Compound & Symmetry & Method & Bulk modulus K [GPa] \\
\hline
Ru$_3$Ga$_2$Al & #65 & DFT-PBEsol & 227 \\